Al$_3$O$_{12}$Sc$_3$W [R3, #146] by HSE06 hybrid DFT → calculated E$_g$^dir 5.070 eV